The (010) surface of Pd4AuIn (space group C2/m) (3.9 Å film) was studied in HSE06 (remark: doubtful: it includes the strain energy of another functional's geometry), where its surface energy equals 1.40 J/m2.